First-principles data

- TiNb$_{2}$Cd (P4$_{2}$/mmc): rVV10 electronic density of states near the Fermi level (within about 0.4 eV) 1.278 states/eV per atom